Computed values

tetragonal FeOPdTe (101) surface (No. 129), t_film = 7.0 Å by DFT (r2SCAN) (remark: doubtful) -> work function φ 4.7 eV
monoclinic Br₄HgTl₂ (100) surface (No. 12), t_film = 11.8 Å by hybrid DFT (HSE06) -> electron affinity (EA) 3.5 eV
Y3Ni6Al2 (Im-3m), Zn substituting for Al, 1 in 8 by HSEsol -> density of states within about 0.4 eV of the Fermi energy 0.404 states/eV per atom
orthorhombic Co₂TaV₃ (No. 42) by MACE-MPA-0 (machine-learned potential) -> transverse elastic wave velocity in the polycrystal 2.007 km s⁻¹, Debye temperature (elastic) 284.7 K
Pt2PdGe4 (R-3m), (10-11) surface, 10.2 Å film by HISS -> density of states within about 0.2 eV of the Fermi energy 0.319 states/eV per atom
rhombohedral Al₄NiPtRu₂ (11-20) surface (No. 166), t_film = 10.5 Å by rev-vdW-DF2 -> work function φ 5.1 eV
rhombohedral IrLi₈O₆ (No. 148) by hybrid DFT (HSE06) -> density of states within about 0.4 eV of the Fermi energy 0.002 states/eV per atom, largest on-site spin moment 0.626 μ_B
monoclinic Se₈SnTi₂Zr (No. 12), neutral Se monovacancy (next to 1 Sn, 1 Ti and 1 Zr), 36-atom supercell, referenced to the pure elements by HSE06+D3(BJ) (remark: doubtful: it includes the strain energy of another functional's geometry) -> formation energy 1.5 eV
tetragonal CaLa₂N₄Th (100) surface (No. 139), t_film = 5.1 Å by hybrid DFT (HSE06) -> E_vac − E_VBM 3.0 eV
orthorhombic Cu₂La₂O₅ (No. 55), Ge substitutional on Cu, on 1 of 8 sublattice sites by DFT (r2SCAN) -> density of states within about 0.4 eV of the Fermi energy 0.185 states/eV per atom
MgCd2ZnTe3S (Cm) by PET-OMAD-S (machine-learned potential) -> formation enthalpy -0.6 eV atom⁻¹
trigonal BiLa₃Se₂ (No. 164), I substitutional on Se, on 1 of 8 sublattice sites by hybrid DFT (HSE06) -> density of states within about 0.4 eV of the Fermi energy 0.389 states/eV per atom